When an ordered monolayer of the thiol C10H5F17S (R-SH → RS* + ½ H2, R = 1H,1H,2H,2H-perfluorodecyl) on pristine (110) facet of Ta (molecular coverage 3.26 nm⁻², 1 per periodic cell) is calculated with BEEF-vdW on rev-vdW-DF2 geometries (remark: this kind of calculation missed its lab check; such changes were mostly too negative), the ΔWF upon coating is -0.04 eV. We ran r2SCAN+rVV10 on rev-vdW-DF2 geometries on an ordered monolayer of the amine C12H27N (R-NH2 → RNH2*, R = dodecyl) on bare Ru(0001) (4.54 molecules per nm², 2 per cell) (remark: this kind of calculation missed its lab check; such changes were mostly too negative) and found that its ΔWF upon coating is -2.91 eV. We ran optB88-vdW on rev-vdW-DF2 geometries on an ordered monolayer of the phosphonic acid C10H6F17O3P (R-PO(OH)2 → RPO3* + H2, R = 1H,1H,2H,2H-perfluorodecyl) on bare Cu(111) (3.64 molecules per nm², 2 per cell) (remark: this kind of calculation missed its lab check; such changes were mostly too negative; noisy by about 0.05 eV) and found that its ΔWF upon coating is 1.32 eV. We ran optB88-vdW on rev-vdW-DF2 geometries on an ordered monolayer of the phosphonic acid C11H23O3P (R-PO(OH)2 → RPO3H* + ½ H2, R = undec-10-enyl) on pristine (110) facet of Mo (molecular coverage 4.77 nm⁻², 1 per periodic cell) (remark: this kind of calculation missed its lab check; such changes were mostly too negative; noisy by about 0.05 eV) and found that its ΔWF upon coating is -2.35 eV. When an ordered monolayer of the amine C8H19N (R-NH2 → RNH2*, R = octyl) on pristine (0001) facet of Co (molecular coverage 5.44 nm⁻², 2 per periodic cell) is calculated with rev-vdW-DF2 (remark: this kind of calculation missed its lab check; such changes were mostly too negative), the ΔWF upon coating is -3.20 eV. We ran rev-vdW-DF2 on an ordered monolayer of the alkene C6H12 (Si-H* + R-CH=CH2 → Si-CH2CH2R*, R = butyl) on Si(111):H (1 H per topmost Si) (molecular coverage 3.91 nm⁻², 2 per periodic cell) (remark: this kind of calculation missed its lab check; such changes were mostly too negative) and found that its work function shift relative to the uncoated surface, from the vacuum potential step in the absence of band bending is -0.73 eV. When an ordered monolayer of the thiol C6H6S (R-SH → RS* + H*, R = phenyl, H* on a surface anion) on bare monoclinic ZrO2(-111) (4.51 molecules per nm², 2 per cell) is calculated with r2SCAN+rVV10 on rev-vdW-DF2 geometries (remark: this kind of calculation missed its lab check; such changes were mostly too negative; protons moved, so the layer isn't quite the equation's product), the work function shift relative to the uncoated surface, from the vacuum potential step in the absence of band bending is -0.99 eV. When an ordered monolayer of the carboxylic acid C19H38O2 (R-COOH → RCOO* + H*, R = octadecyl, H* on a surface anion) on bare (111) surface of Cu2O (molecular coverage 3.23 nm⁻², 1 per periodic cell) is calculated with BEEF-vdW on rev-vdW-DF2 geometries (remark: this kind of calculation missed its lab check; such changes were mostly too negative; a non-stoichiometric surface may be more stable; protons moved, so the layer isn't quite the equation's product; includes a rearrangement of the surface), the work function shift relative to the uncoated surface, from the vacuum potential step in the absence of band bending is -1.30 eV. When an ordered monolayer of the alkyne C10H18 (R-C≡CH → RCC* + ½ H2, R = octyl) on pristine (111) facet of Au (molecular coverage 3.92 nm⁻², 2 per periodic cell) is calculated with BEEF-vdW on rev-vdW-DF2 geometries (remark: this kind of calculation missed its lab check; such changes were mostly too negative; without the herringbone reconstruction), the ΔWF upon coating is -1.74 eV. When an ordered monolayer of the sulfonic acid C4H10O3S (R-SO3H → RSO3* + H*, R = butyl, H* on a surface anion) on bare (101) surface of anatase TiO2 (molecular coverage 5.17 nm⁻², 2 per periodic cell) is calculated with BEEF-vdW on rev-vdW-DF2 geometries (remark: this kind of calculation missed its lab check; such changes were mostly too negative), the work function shift relative to the uncoated surface, from the vacuum potential step in the absence of band bending is -0.81 eV. When an ordered monolayer of the silanetriol C6H8O3Si (O-H* + R-Si(OH)3 → O-Si(OH)2R* + H2O, R = phenyl) on α-cristobalite SiO2(101) slab with a single-silanol surface coverage of 4.9 per nm² (molecular coverage 2.45 nm⁻², 1 per periodic cell) is calculated with rev-vdW-DF2 (remark: this kind of calculation missed its lab check; such changes were mostly too negative; the silanes aren't cross-linked), the work function shift relative to the uncoated surface, from the vacuum potential step in the absence of band bending is 0.23 eV. When an ordered monolayer of the thiol C10H5F17S (R-SH → RS* + ½ H2, R = 1H,1H,2H,2H-perfluorodecyl) on pristine (111) facet of Ag (molecular coverage 2.78 nm⁻², 1 per periodic cell) is calculated with rev-vdW-DF2 (remark: this kind of calculation missed its lab check; without the metal adatoms that real thiolates bind; such changes were mostly too negative), the ΔWF upon coating is 0.39 eV. When an ordered monolayer of the carboxylic acid C13H10O2 (R-COOH → RCOO* + H*, R = biphenyl-4-yl, H* on a surface anion) on bare α-Al2O3(0001) (2.56 molecules per nm², 1 per cell) is calculated with optB88-vdW on rev-vdW-DF2 geometries (remark: this kind of calculation missed its lab check; such changes were mostly too negative), the work function shift relative to the uncoated surface, from the vacuum potential step in the absence of band bending is -1.44 eV. When an ordered monolayer of the carboxylic acid C9H18O2 (R-COOH → RCOO* + H*, R = octyl, H* on a surface anion) on bare monoclinic HfO2(-111) (2.29 molecules per nm², 1 per cell) is calculated with rev-vdW-DF2 (remark: this kind of calculation missed its lab check; such changes were mostly too negative), the work function shift relative to the uncoated surface, from the vacuum potential step in the absence of band bending is -1.33 eV. When an ordered monolayer of the phosphonic acid C18H39O3P (R-PO(OH)2 → RPO3* + H2, R = octadecyl) on bare (100) surface of TiN (molecular coverage 3.74 nm⁻², 1 per periodic cell) is calculated with BEEF-vdW on rev-vdW-DF2 geometries (remark: this kind of calculation missed its lab check; such changes were mostly too negative), the ΔWF upon coating is 0.80 eV. We ran optB88-vdW on rev-vdW-DF2 geometries on an ordered monolayer of the thiol C12H26S (R-SH → RS* + ½ H2, R = dodecyl) on bare W(110) (4.04 molecules per nm², 2 per cell) (remark: this kind of calculation missed its lab check; such changes were mostly too negative; noisy by about 0.05 eV) and found that its ΔWF upon coating is -2.03 eV. When an ordered monolayer of the thiol C11H24OS (R-SH → RS* + H*, R = 11-hydroxyundecyl, H* on a surface anion) on bare monoclinic WO3(001) (1.84 molecules per nm², 1 per cell) is calculated with r2SCAN+rVV10 on rev-vdW-DF2 geometries (remark: this kind of calculation missed its lab check; such changes were mostly too negative; protons moved, so the layer isn't quite the equation's product), the work function shift relative to the uncoated surface, from the vacuum potential step in the absence of band bending is -1.60 eV. When an ordered monolayer of the alkene C6H12 (Ge-H* + R-CH=CH2 → Ge-CH2CH2R*, R = butyl) on H-terminated Ge(100)-(2×1) (one H per dimer atom) (molecular coverage 3.13 nm⁻², 1 per periodic cell) is calculated with BEEF-vdW on rev-vdW-DF2 geometries (remark: this kind of calculation missed its lab check; such changes were mostly too negative), the work function shift relative to the uncoated surface, from the vacuum potential step in the absence of band bending is -0.67 eV. We ran BEEF-vdW on rev-vdW-DF2 geometries on an ordered monolayer of the aminosilane C15H35NSi (O-H* + R-SiMe2(NMe2) → O-SiMe2R* + HNMe2, R = undecyl) on β-Si3N4(0001) (6.0 OH/nm², 6.0 NH/nm²) (molecular coverage 2 nm⁻², 1 per periodic cell) (remark: this kind of calculation missed its lab check; such changes were mostly too negative) and found that its work function shift relative to the uncoated surface, from the vacuum potential step in the absence of band bending is -1.01 eV.